DFT-LDA run on monoclinic Bi4SeS3Te2 (Pm) (remark: doubtful: it includes the strain energy of another functional's geometry) finished: energy of mixing ΔE_mix (reference states: Bi2Se2Te and Bi2S2Te, both in space group R-3m) = 0.398 meV atom⁻¹
r2SCAN0+SOC run on monoclinic Bi2SeSTe (Cm) (remark: doubtful: it includes the strain energy of another functional's geometry) finished: energy of mixing ΔE_mix (reference states: Bi2Se2Te and Bi2S2Te, both in space group R-3m) = 0.704 meV atom⁻¹